Computed values

* LuInO2F2 in Pc, #7: HSE (remark: doubtful: it includes the strain energy of another functional's geometry) mixing enthalpy with respect to P21/c InOF and P21/c LuOF 20.26 meV atom⁻¹